First-principles data

KBiF6 in No. 149
functional: PBEsol
remark: without LO-TO splitting
maximum zone-center phonon frequency (no LO-TO splitting): 541 cm-1

Ge4Sn2S4TeSe in No. 8, (001)-plane biaxial strain: -1.5%
functional: OFR2
theoretical E_gap: 0.00 eV

Pd4AuSn in No. 12, uniaxial strain ∥ [001]: +0.75%
functional: HSE06
DOS within ~0.2 eV of EF: 0.292 states/eV per atom
strain-induced change in total energy: 0.201 meV atom⁻¹
σ (uniaxial, tension positive): 0.560 GPa

Ga4AlBAs6 in P3m1
functional: PBEsol
shear modulus (VRH average): 44.65 GPa
modulus of elasticity (Hill average): 111.9 GPa
stiffness matrix element C11: 136.3 GPa
stiffness matrix element C12: 46.66 GPa
stiffness matrix element C13: 37.56 GPa
stiffness matrix element C33: 164.1 GPa